Computed values

LDA gives the HfSrP2(11-20) surface (R3m, rhombohedral) (9.6 Å thin film) (remark: doubtful: it includes the strain energy of another functional's geometry) a surface energy per unit area of 1.23 J/m².

PBEsol+SOC predicts that the MoBaF6(11-20) surface (R-3m, rhombohedral) (3.7 Å thin film) (remark: doubtful: it includes the strain energy of another functional's geometry) has a surface energy per unit area of 0.20 J/m².

PBEsol predicts that the Ga2Zn4Y(110) surface (Cmmm, orthorhombic) (3.9 Å thin film) has a surface energy per unit area of 1.26 J/m².

PBEsol gives the (100) surface of Mg4Zr5 (I4/mmm) (4.7 Å film) a surface energy per unit area of 1.58 J/m².

PET-OMat-S (machine-learned potential) predicts that the NbTa4(001) surface (I4/m, tetragonal) (6.6 Å thin film) has a surface energy per unit area of 2.53 J/m².

EAM (force field) predicts that the (10-11) surface of Au2Ag3 (R-3m) (9.9 Å film) has a surface energy per unit area of 1.09 J/m².

r2SCAN gives the (001) facet of lanthanum titanium trioxide (LaTiO3) (C2/m, monoclinic) (11.7 Å thin film) a surface energy per unit area of 1.51 J/m².

PBEsol+D3(BJ) gives the CeTeCl(100) surface (P4/nmm, tetragonal) (4.4 Å thin film) (remark: doubtful: it includes the strain energy of another functional's geometry) a surface energy per unit area of 0.65 J/m².

EAM (force field) predicts that the AgAu4Pd4(100) surface (I4/mmm, tetragonal) (8.4 Å thin film) has a surface energy per unit area of 1.49 J/m².

r2SCAN predicts that the Bi2AgS3F(010) surface (P21/m, monoclinic) (9.8 Å thin film) has a surface energy per unit area of 0.35 J/m².

GAM gives the HfSc4N5(010) surface (Immm, orthorhombic) (8.9 Å thin film) (remark: doubtful: it includes the strain energy of another functional's geometry) a surface energy per unit area of 1.07 J/m².

r2SCAN+SOC predicts that the (110) surface of Hf2VC3 (I4/mmm) (6.7 Å film) (remark: doubtful: it includes the strain energy of another functional's geometry) has a surface energy per unit area of 1.44 J/m².

PBEsol predicts that the SnPo(110) surface (F-43m, cubic) (10.2 Å thin film) (remark: doubtful: the cells may differ in a second way, such as a distortion that only some of them made, so their differences needn't come from the stated change) has a surface energy per unit area of 0.09 J/m².

PET-OMAD-S (machine-learned potential) gives the Mg2SrAs2(10-11) surface (P-3m1, trigonal) (16.9 Å thin film) a surface energy per unit area of 0.51 J/m².

r2SCAN+D3(BJ) gives the CdK2Cl4(100) surface (C2/m, monoclinic) (11.5 Å thin film) a surface energy per unit area of 0.30 J/m².

PBEsol gives the GaNi2La2(100) surface (P4/mbm, tetragonal) (7.2 Å thin film) a surface energy per unit area of 1.24 J/m².